First-principles data

With r²SCAN+rVV10, we obtain for Pd incorporated on the Ge sublattice (PdGe) in Ge2As2Te5 (space group P-3m1) (12.5% Pd doping) a theoretical energy gap between occupied and unoccupied states of 0.000 eV. With SevenNet-0+D3(BJ) (machine-learned potential), we obtain for InMgLiO3 (space group Imm2) a wavenumber of the lowest-lying optical phonon at the Brillouin zone centre (negative if imaginary) of 170.3 cm^-1. Calculations on F substituting for O (site 2 of 3) in BaV2O6 (space group C2/m) (1 in 36) with r2SCAN meta-GGA yield a M_tot per cell of 1 Bohr magnetons and a maximum atom-resolved spin moment of 0.519 Bohr magnetons. Calculations on a neutral Sn-site vacancy (VSn) in Sr2SnO4 (strontium orthostannate) (space group Pbam) (supercell of 28 atoms) with r2SCAN meta-GGA (remark: doubtful) yield a theoretical energy gap between occupied and unoccupied states of 0.798 eV. With optPBE-vdW, we obtain for the (0001) facet of GaAg2Ca4 (space group R-3m) (8.3 Å slab) (remark: doubtful: it includes the strain energy of another functional's geometry) a surface energy per unit area of 0.51 J m-2. With vdW-DF3-opt2, we obtain for Pt3Nb (space group I4/mmm) (remark: doubtful: it includes the strain energy of another functional's geometry) a formation energy from the elements of -0.67 eV per atom. Calculations on the (1 1 0) facet of Hg2SeTe (space group I-42d) (6.7 Å slab) with MACE-MPA-0 (machine-learned potential) yield a surface energy per unit area of 0.12 J m-2. With PBEsol+DMFT, we obtain for Al2AgNi (space group Fm-3m) a maximum PM-phase persistent d-shell moment of 0.013 Bohr magnetons, a maximum equal-time d-shell moment of 0.921 Bohr magnetons and a quasiparticle mass renormalisation of 1.076. With DFT-LDA, we obtain for a neutral O interstitial in Ga2Al3P5 (space group I-4m2) (50-atom cell, from the pure elements) (remark: doubtful: it includes the strain energy of another functional's geometry) an E_form of -2.37 eV. Calculations on the (10-10) facet of NaKRbSb (space group P-3m1) (14.6 Å slab) with MS1 yield an electron affinity (EA) of 2.32 eV. With DFT (PBEsol), we obtain for RbO4Br (space group Pnma) an isotropic shear modulus μ (Hill approximation) of 6.22 GPa, a Hill-averaged Young's modulus of 16.31 GPa, a Poisson's ratio (Voigt–Reuss–Hill average) of 0.311, a polycrystalline longitudinal sound velocity of 2.556 km/s and a transverse acoustic velocity v_T in polycrystalline form of 1.340 km/s. Calculations on the (1 1 0) facet of ZnRh5Mo4 (space group P4/mmm) (5.8 Å slab) with HSE06 hybrid DFT (remark: doubtful: it includes the strain energy of another functional's geometry) yield a surface energy per unit area of 2.98 J m-2. With r2SCAN meta-GGA, we obtain for the (100) surface of Co2ZrGe2 (space group I4/mmm) (5.7 Å film) a density of states N(E) averaged over approximately E_F ± 0.2 eV of 0.939 states/eV per atom. Calculations on Sr2Ba2SeTe3 (space group Cmmm) with PBEsol+D3(BJ) yield a bulk elastic modulus of 39 GPa. With r2SCAN meta-GGA, we obtain for In incorporated on the Zn sublattice (InZn) in ZnCd3S3Se (space group Cm) (on 1 of 4 sublattice sites) a substitution energy of 1.18 eV. Calculations on neutral antisite Nb on the W sublattice (NbW) (next to 2 Nb and 6 Ta) in W3NbTa2 (space group Cmmm) (36-atom supercell, elemental reference states) with r²SCAN+SOC (remark: doubtful: it includes the strain energy of another functional's geometry) yield an E_form of 0.21 eV. With r2SCAN meta-GGA, we obtain for the (0 0 1) facet of InKS (space group Cmcm) (15.0 Å slab) an electron affinity (EA) of 2.84 eV. With r2SCAN meta-GGA, we obtain for the (0 1 0) facet of R-niobium pentoxide (9.6 Å slab) a theoretical E_g^dir of 2.559 eV. Measurements on bulk Nb2O5 (orthorhombic, Pbam) find a band gap of 3.5 eV. With HSE06+D3(BJ), we obtain for a sheet of GaSF (space group R3m) (2 layers) (remark: doubtful) an ionization potential (IP) of 4.23 eV. Calculations on Cl substituting for O (site 3 of 5) in SrBiVO5 (space group P-1) (1 in 20) with HSE06 hybrid DFT yield a lattice parameter along the a axis of 6.153 angstrom, a unit-cell parameter b of 7.029 angstrom, a cell parameter along the c axis of 7.243 angstrom, a ⟨d⟩ from the doped site to its 2 NNs of 2.723 angstrom and a ΔV_atom/V_atom of 5.961 %. Calculations on the (10-10) facet of WV2 (space group P63/mmc) (12.7 Å slab) with DFT-LDA (remark: doubtful: it includes the strain energy of another functional's geometry) yield a surface energy per unit area of 3.34 J m-2. With DFT-LDA, we obtain for AlRh3 (space group I4/mmm) a density of states N(E) averaged over approximately E_F ± 0.4 eV of 0.886 states/eV per atom. With HSE06 hybrid DFT, we obtain for the (010) surface of In2MnNiO6 (space group P21/c) (5.3 Å film) (remark: doubtful: two programs disagree under PBEsol) a magnetic moment of 0.50 Bohr magnetons per atom. With HSE06 hybrid DFT, we obtain for SnSc6MgN8 (space group P-42m) a theoretical largest energy gap near the Fermi level of 3.009 eV and a theoretical energy gap between occupied and unoccupied states of 3.009 eV.